According to DFT-r2SCAN, a neutral missing Ta atom in monoclinic TiTa2Nb6 (C2/m) (periodic cell with 36 atoms) has an average nearest-neighbor outward relaxation at the defect site of -0.026 Å and a maximum host-atom displacement of 0.219 Å.
According to DFT-PBEsol, a neutral lattice vacancy (12-fold site) in A15 iron (periodic cell with 32 atoms) has a DOS near EF (about ±0.4 eV) of 1.345 states/eV per atom, a near-EF spin polarization of 31.17 %, a total magnetic moment per cell of 65.14 μ_B and a highest spin magnetic moment among all atomic sites of 2.223 μ_B.
According to DFT-HSE06, the (101) surface of tetragonal Sc6C2Bi3 (I4/mmm) (film 13.0 angstroms in thickness) has a work function φ of 3.09 eV.
At the DFT-PBEsol level, WPt3Cu2 (P4/mmm) shows a DOS near EF (about ±0.2 eV) of 0.576 states/eV per atom.